| compound | case | functional | remark | result |
|---|---|---|---|---|
| antipolar orthorhombic (Pbca) Hf0.5Zr0.5O2 doped with 6.25 cat.% Ti | lattice-matched to the polar phase's (111) plane under +2% biaxial strain, own minimum-energy orientation, cation disorder from a single Hf15Zr15Ti2O64 SQS | r2SCAN meta-GGA | not checked against measurements | ΔE vs. polar Pca21 film 14.4 meV per formula unit |
| oxygen interstitial in a-InGaZnO4 | where the defect of charge 0 is a peroxide species, first O coordinated to Ga at 1.91 Å and In at 2.63 Å, second to In at 2.17 and 2.24 Å | HISS | a learned potential made the glass; not checked against measurements, and a related check on crystals missed; one site in one model; includes a lasting rearrangement of the glass | (0/2-) charge transition level below the CBM 1.58 eV; (0/2-) charge transition level above the VBM 1.72 eV |
| free-standing (011) slab of polar orthorhombic (Pca21) ZrO2 with 12 cation layers | polar axis ∥ c, adsorbate-free, P+ and P− faces refer to the as-cut slab | r2SCAN on r2SCAN+rVV10 geometries | not checked against measurements; the film left that phase as it relaxed, and what it became depends on the search | slab energy in excess of the bulk crystal divided by the total area of both surfaces 1.377 J m-2; ΔE vs. bulk monoclinic (P21/c) 321.0 meV per cation; electron potential energy in vacuum outside the positive polar surface minus that outside the negative one -0.01 eV |
| the gas-phase insertion SiH(N(CH3)2)3 + SiH2 → CH3N(CH3)Si(N(CH3)2)(SiH3)N(CH3)CH3 | - | ωB97X-D3(BJ) | - | Si–H distance in the product (broken bond) 3.20 Å; Mayer bond order of the broken Si-H bond in the product 0.00; Si-Si distance (new bond in the product) 2.34 Å; Si-Si Mayer bond order (new bond in the product) 0.95; length of the newly formed Si–H bond in the product 1.49 Å; Mayer bond order of the new Si-H bond in the product 0.94 |